Relaxed structures from a DFT study of the etch step (*Ge)3GeH + F(g) → (*Ge)3Ge• + HF(g) (F• taking H) on Ge(111), with one H on each top Ge atom

They can include metastable forms, forms that only their symmetry keeps from distorting, and reference structures, such as a clean host or a free molecule. Many lattices were held, and may come from another functional. Learned potentials proposed many of the starting structures, and made any amorphous part.

A slab (1 F, 54 Ge and 18 H atoms, net moment 1 μB), relaxed in r2SCAN+rVV10 with the first 27 atoms held:
73
Lattice="11.9997 0 0 -5.9999 10.3921 0 0 0 25" pbc="T T F"
H 0 0 6
H 4 0 6
H 8 0 6
H -2 3.464 6
H 2 3.464 6
H 6 3.464 6
H -4 6.928 6
H 0 6.928 6
H 4 6.928 6
Ge 0 0 7.541
Ge 4 0 7.541
Ge 8 0 7.541
Ge -2 3.464 7.541
Ge 2 3.464 7.541
Ge 6 3.464 7.541
Ge -4 6.928 7.541
Ge 0 6.928 7.541
Ge 4 6.928 7.541
Ge 0 2.309 8.358
Ge 4 2.309 8.358
Ge 8 2.309 8.358
Ge -2 5.773 8.358
Ge 2 5.773 8.358
Ge 6 5.773 8.358
Ge -4 9.237 8.358
Ge 0 9.237 8.358
Ge 4 9.237 8.358
Ge 0.005 2.304 10.794
Ge 4.004 2.303 10.793
Ge 8.007 2.298 10.794
Ge -1.997 5.764 10.793
Ge 2.008 5.768 10.799
Ge 6 5.767 10.798
Ge -3.996 9.227 10.794
Ge 0.009 9.225 10.795
Ge 4.007 9.227 10.8
Ge 2.001 1.147 11.615
Ge 5.998 1.146 11.616
Ge 10.003 1.148 11.632
Ge 0.001 4.616 11.622
Ge 4 4.615 11.639
Ge 7.998 4.612 11.621
Ge -1.999 8.077 11.618
Ge 2.006 8.076 11.639
Ge 5.997 8.073 11.642
Ge 2 1.146 14.05
Ge 6.014 1.144 14.053
Ge 10.006 1.142 14.076
Ge 0.009 4.616 14.063
Ge 8.003 4.614 14.061
Ge 4.007 4.666 14.091
Ge 2.067 8.045 14.091
Ge 5.953 8.048 14.094
Ge -1.992 8.073 14.057
Ge -1.997 3.46 14.845
Ge 2.012 3.46 14.836
Ge 5.993 3.458 14.837
Ge 0.017 6.935 14.839
Ge 7.992 6.932 14.838
Ge -1.997 10.389 14.832
Ge 6.007 10.374 14.85
Ge 2 10.372 14.852
Ge 4.004 6.91 15.089
H 0.033 0.021 16.394
H 4.003 0.001 16.381
H 7.98 0.017 16.396
H 1.993 3.444 16.385
H 6.018 3.446 16.386
H -1.995 3.472 16.394
H -3.978 6.921 16.387
H -0.008 6.923 16.388
H 4.023 8.101 17.127
F 4.038 8.862 17.682

A slab (1 F, 54 Ge and 18 H atoms, net moment 1 μB), relaxed in r2SCAN+rVV10 with the first 27 atoms held:
73
Lattice="11.9997 0 0 -5.9999 10.3921 0 0 0 25" pbc="T T F"
H 0 0 6
H 4 0 6
H 8 0 6
H -2 3.464 6
H 2 3.464 6
H 6 3.464 6
H -4 6.928 6
H 0 6.928 6
H 4 6.928 6
Ge 0 0 7.541
Ge 4 0 7.541
Ge 8 0 7.541
Ge -2 3.464 7.541
Ge 2 3.464 7.541
Ge 6 3.464 7.541
Ge -4 6.928 7.541
Ge 0 6.928 7.541
Ge 4 6.928 7.541
Ge 0 2.309 8.358
Ge 4 2.309 8.358
Ge 8 2.309 8.358
Ge -2 5.773 8.358
Ge 2 5.773 8.358
Ge 6 5.773 8.358
Ge -4 9.237 8.358
Ge 0 9.237 8.358
Ge 4 9.237 8.358
Ge 0.007 2.319 10.797
Ge 4.008 2.325 10.806
Ge 8.008 2.318 10.796
Ge -1.989 5.776 10.798
Ge 2.006 5.778 10.809
Ge 6.008 5.776 10.792
Ge 0.014 9.24 10.806
Ge 4.003 9.247 10.791
Ge -3.98 9.25 10.781
Ge 2.005 1.157 11.608
Ge 6.008 1.161 11.616
Ge 10.007 1.161 11.617
Ge 0.009 4.625 11.642
Ge 8.008 4.626 11.619
Ge -1.998 8.086 11.609
Ge 2.021 8.082 11.65
Ge 6.005 8.089 11.581
Ge 4.01 4.639 11.653
Ge 1.984 1.133 14.039
Ge -2.023 8.076 14.04
Ge 5.965 8.06 13.998
Ge 5.994 1.145 14.057
Ge 10.003 1.163 14.06
Ge 0.023 4.63 14.09
Ge 4.02 4.583 14.109
Ge 8.01 4.614 14.061
Ge 1.987 8.11 14.106
Ge -1.984 3.471 14.847
Ge 7.954 6.928 14.827
Ge 5.979 10.349 14.827
Ge -2.016 10.38 14.83
Ge 8.002 0.025 14.863
Ge 1.996 3.423 14.874
Ge 6.029 3.442 14.863
Ge -0.034 6.942 14.875
Ge 3.608 6.695 15.278
H 8.001 0.04 16.412
H 1.984 3.326 16.413
H 6.044 3.429 16.411
H 9.997 3.457 16.396
F 2.39 5.998 16.433
H 7.96 6.947 16.376
H -0.121 6.979 16.414
H 4.552 7.231 16.369
H 5.998 10.342 16.376
H -2.013 10.379 16.38

A slab (1 F, 54 Ge and 18 H atoms, net moment 1 μB), relaxed in r2SCAN+rVV10 with the first 27 atoms held:
73
Lattice="11.9997 0 0 -5.9999 10.3921 0 0 0 25" pbc="T T F"
H 0 0 6
H 4 0 6
H 8 0 6
H -2 3.464 6
H 2 3.464 6
H 6 3.464 6
H -4 6.928 6
H 0 6.928 6
H 4 6.928 6
Ge 0 0 7.541
Ge 4 0 7.541
Ge 8 0 7.541
Ge -2 3.464 7.541
Ge 2 3.464 7.541
Ge 6 3.464 7.541
Ge -4 6.928 7.541
Ge 0 6.928 7.541
Ge 4 6.928 7.541
Ge 0 2.309 8.358
Ge 4 2.309 8.358
Ge 8 2.309 8.358
Ge -2 5.773 8.358
Ge 2 5.773 8.358
Ge 6 5.773 8.358
Ge -4 9.237 8.358
Ge 0 9.237 8.358
Ge 4 9.237 8.358
Ge 0.007 2.31 10.791
Ge 4.024 2.316 10.781
Ge 8.019 2.306 10.807
Ge -1.986 5.772 10.795
Ge 2.009 5.78 10.797
Ge 6.012 5.784 10.806
Ge -3.985 9.232 10.791
Ge 0.017 9.235 10.797
Ge 4.011 9.238 10.809
Ge 2.01 1.153 11.579
Ge 6.006 1.152 11.609
Ge 0.014 4.616 11.614
Ge 4.006 4.616 11.605
Ge 8.011 4.618 11.617
Ge -1.985 8.081 11.615
Ge 2.014 8.084 11.64
Ge 10.025 1.148 11.654
Ge 6.014 8.098 11.652
Ge 1.962 1.123 13.994
Ge 5.974 1.141 14.04
Ge 3.984 4.593 14.035
Ge 9.988 1.177 14.11
Ge 0.006 4.62 14.056
Ge 7.993 4.601 14.058
Ge 6.02 8.038 14.106
Ge -1.989 8.069 14.058
Ge 2.024 8.09 14.087
Ge 1.982 3.414 14.823
Ge 5.981 3.446 14.829
Ge 0.019 6.928 14.844
Ge -2.047 10.384 14.823
Ge 7.965 0.01 14.874
Ge -1.997 3.486 14.864
Ge -3.972 6.898 14.864
Ge 3.995 6.883 14.869
Ge 5.614 10.153 15.275
H 3.958 0.011 16.373
H 7.877 0.044 16.413
H 0.559 0.295 16.376
H 2.001 3.409 16.372
H 5.982 3.446 16.378
H -1.996 3.504 16.412
H 3.984 6.788 16.401
H -3.956 6.89 16.412
H 0.001 6.916 16.394
F 4.39 9.456 16.433
